First-principles data

clean Si(001)-2×1, band of the scissor of AsH2 bonded to Si (one mode per cell) at the reacting site after the step AsH3(g) → AsH2* + H* (at the two atoms of one dimer (bare Si and bare Si)), 2.4 nm² cell by rev-vdW-DF2 (remark: not checked against measurements; the product may have lower forms) -> absolute IR intensity A per cell (E-field perpendicular to the surface) 0.2 km/mol
α-cristobalite SiO2(101) surface with 4.9 single silanol groups per nm², band of the torsion of OH bonded to Si (the lower in wavenumber of 2 such; one mode per cell) at the reacting site after the step O-H* + SiPh(OMe)3 → O-SiPh(OMe)2* + MeOH, 1.6 nm² cell by GGA-PBEsol (remark: not checked against measurements; the product may have lower forms; less sure, as it couples to atoms that were held) -> absolute IR intensity A per cell (E-field perpendicular to the surface) 17 km/mol
β-Si3N4(0001) with 6.0 NH2/nm² and 6.0 NH/nm², band of the Si-N stretch of NH2 bonded to Si (mixed with the motion of the slab's own bonds; one mode per cell) at the reacting site after the step N-MoF5* + NH3 → N-MoF4(NH2)* + HF (earlier: MoF6 binds at N-H and loses F as HF; one surface proton had also moved), 1.5 nm² cell by GGA-PBEsol (remark: not checked against measurements; the product may have lower forms; less sure, as it couples to atoms that were held; rough, from few k-points) -> infrared intensity per cell, sum of the two in-plane polarizations 110 km/mol